Calculations on the In₂CO (112̄0) surface [P3m1] (5.6 Å thick layer) with r2SCAN meta-GGA yield a surface energy of 1.1 J/m2.
Calculations on the AgBiS₂ (112̄0) surface [R3̄m] (6.1 Å thick layer) with PW91 (remark: doubtful: it includes the strain energy of another functional's geometry) yield a surface energy of 0.6 J/m2.
With DFT-LDA, we obtain for the (100) surface of Ti3CN2 [C2/m] (13.5 Å film) (remark: doubtful: it includes the strain energy of another functional's geometry) a surface energy of 3.8 J/m2.
Calculations on the VW₃ (010) surface [Cmmm] (6.7 Å thick layer) with DFT (PBEsol) yield a surface energy of 3.6 J/m2.
Calculations on the HfMoP₂ (010) surface [Imm2] (5.1 Å thick layer) with DFT (PBE) yield a surface energy of 2.3 J/m2.
With MACE-MPA-0 (machine-learned potential), we obtain for the (11-20) surface of CdHgTe2 [P3m1] (11.7 Å film) a surface energy of 0.1 J/m2.
With DFT-LDA, we obtain for the (11-20) surface of AlBN2 [P3m1] (4.3 Å film) (remark: doubtful: it includes the strain energy of another functional's geometry) a surface energy of 1.8 J/m2.
Calculations on the MoCrSi₂ (001) surface [P2₁] (9.4 Å thick layer) with PET-OMat-S (machine-learned potential) yield a surface energy of 2.1 J/m2.
With MEAM (force field), we obtain for the (010) surface of PdNi2 [Immm] (7.0 Å film) a surface energy of 1.8 J/m2.
Calculations on the TaW (010) surface [Cmme] (6.9 Å thick layer) with DFT (PBEsol) yield a surface energy of 3.2 J/m2.
With DFT-LDA, we obtain for the ordered AlP₀.₅As₀.₅ (112̄0) surface [R3m] (5.9 Å thick layer) (remark: doubtful: it includes the strain energy of another functional's geometry) a surface energy of 1.0 J/m2.
With DFT (PBE), we obtain for the RuCoNi (112̄0) surface [P3m1] (5.2 Å thick layer) a surface energy of 2.4 J/m2.